Simulation summary

With B2GP-PLYP-D3(BJ)//ωB97X-D3(BJ), we obtain for ion-pair production in the gas phase (e + AlH(AsH3) → AsH3⁺ + AlH⁻ + e) (remark: not checked against measurements; the neutral has a lower form) a thermochemical threshold Eth(0 K) of 9.73 eV.

With HSE06 (relaxed in HSE06), we obtain for substitutional Cl at the O site in a-InGaZnO with In:Ga:Zn = 1:3:2 (averaged over sites, EF = CBM, ½Cl2 and ½O2 references) (remark: a learned potential made the glass; not checked against measurements) a formation energy in charge state +1 of 2.59 eV.

Calculations on interstitial Fe next to interstitial H in diamond cubic Si (Fd-3m) (charge 0, spin 3/2, about Cs symmetry, nucleus: Si with 4 Si at 2.36 to 2.39 Å, 2.94 Å from the atom with the most spin) with HSE06 hybrid DFT (remark: the isotropic part lacks core polarization) yield an isotropic ²⁹Si hyperfine parameter A_iso of -10.5 MHz and an anisotropic part b of the silicon-29 hyperfine interaction (where A∥ = a + 2b) of -0.76 MHz.

Calculations on NH2NH* dissociation to NHNH* + H* at the (321) surface of molybdenum with optB88-vdW//rev-vdW-DF2 (remark: the same calculation in rev-vdW-DF2 missed its lab check) yield an ETS − EIS, with the adsorbed reactant as initial state of 0.88 eV.